First-principles data

Within PBE+D3(BJ), the neutral v_Se defect (site 3 of 6) in trigonal W₃MoS₂Se₆ (P3m1, No. 156) (36-site supercell) is found to have a mean outward shift of the defect site's first shell of neighbours of -0.078 Å and a largest shift of a host atom of 0.087 Å.